Computed values

clean Si(111)-(2×2) with adatoms, reaction Ge2H6(g) → GeH3* + GeH3* (dissociative adsorption; GeH3 goes to the Si rest atom and GeH3 to the Si adatom) at an adatom and the nearest rest atom (bare Si and bare Si), lateral cell area of 1.54 nm² by r2SCAN+rVV10 -> smaller of the two new germanium–silicon bond lengths in the product structure 2.38 Å, length of the longer of the two newly formed Ge–Si bonds in the product 2.39 Å